Computed values

PBEsol at r2SCAN's lattice gives Be on Ga's site next to interstitial F in wurtzite GaN [P63mc] (charge 0, C1 symmetry, local vibrational mode: the 3rd highest of 5, in a phonon gap) (remark: its lab check passed, but had no case like this) a vibrational frequency in the harmonic approximation of 457 cm^-1. rev-vdW-DF2 gives the band of the Hf-Cl stretch of Cl bonded to Hf (mixed with the skeletal bend at Hf bonded to two Cl and three O; 2 modes per cell) at the reacting site before the step (O)2HfCl2* + H2O → (O)2HfCl(OH)* + HCl (earlier: HfCl4 binds at O-H and loses Cl as HCl, then the grafted group loses Cl as HCl to another O-H) on hydroxylated (-111)-oriented monoclinic HfO2 surface with 2.3 × 10¹⁴ terminal and 2.3 × 10¹⁴ bridging OH per cm² (1.3 nm² cell) (remark: such values missed their lab check in r2SCAN+rVV10; less sure, as it couples to atoms that were held) an intensity-weighted mean harmonic frequency of 373 cm^-1. r2SCAN+rVV10 gives a loss peak (mostly the O-H stretch of hydrogen-bonded OH bonded to Si) in the infrared difference spectrum (after less before, reacting groups only, field normal to the surface, 20 cm-1 line width) of the step O-H* + O-MoOCl3* → (O)2MoOCl2* + HCl (earlier: MoOCl4 binds at O-H and loses Cl as HCl) on a-SiO2 terminated by OH at an areal density of 4.1 nm⁻² (1.5 nm² cell) (remark: such values missed their lab check in r2SCAN+rVV10; one small patch, and a learned potential made the glass; the product may have lower forms) a vibrational frequency in the harmonic approximation of 3607 cm^-1. DFT-PBEsol predicts that the band of the bend of SiH bonded to three Si (4 modes per cell) beside the reacting site before the step Ga(CH3)3(g) → Ga(CH3)2* + CH3* (at two bonded surface atoms (bare Si and bare Si)) on otherwise H-covered Si(110) (1.3 nm² cell) has an intensity-weighted mean harmonic frequency of 591 cm^-1. DFT-PBEsol predicts that the band of the C-H stretch of CH bonded to two C and Ru (the higher in wavenumber of 2 such; 5 modes per cell) at the reacting site after the step RuCp2 → Ru(C5H5)* + C5H5* on Ru(0001) with no preadsorbed species (1.0 nm² cell) (remark: such values missed their lab check in r2SCAN+rVV10; the product may have lower forms) has an intensity-weighted mean harmonic frequency of 3167 cm^-1. r2SCAN+rVV10 gives a gain peak (mostly the symmetric C-H stretch of CH3 bonded to C) in the infrared difference spectrum (after less before, reacting groups only, field normal to the surface, 20 cm-1 line width) of the step N-H* + Mo(NtBu)2(NMe2)2 → N-Mo(NtBu)2(NMe2)* + HNMe2 on β-phase Si3N4 (0001) surface with areal densities of 6.0 NH2/nm² and 6.0 NH/nm² (1.5 nm² cell) (remark: such values missed their lab check in r2SCAN+rVV10; the product may have lower forms) a vibrational frequency in the harmonic approximation of 3011 cm^-1. DFT-PBEsol predicts that the band of the rock of CH3 bonded to Al (mixed with the Zn-O stretch of O bonded to Al and three Zn; Al-C stretch of CH3 bonded to Al; the 4th highest in wavenumber of 4 such; one mode per cell) at the reacting site before the step AlMe2* → AlMe* + Me* (earlier: AlMe3 monomer dissociates at its bond to Me) on clean a-InGaZnO4 (1.2 nm² cell) (remark: such values missed their lab check in r2SCAN+rVV10; one small patch, and a learned potential made the glass) has a vibrational frequency in the harmonic approximation of 560 cm^-1. rev-vdW-DF2 predicts that the band of the Al-O stretch of OH bonded to two Al (3 modes per cell) at the reacting site after the step O-H* + HfI4 → O-HfI3* + HI on hydroxylated (0001) surface of α-Al2O3 at a bridging OH coverage of 15.3 nm⁻² (1.4 nm² cell) (remark: such values missed their lab check in r2SCAN+rVV10; the product may have lower forms; less sure, as it couples to atoms that were held) has an intensity-weighted mean harmonic frequency of 670 cm^-1.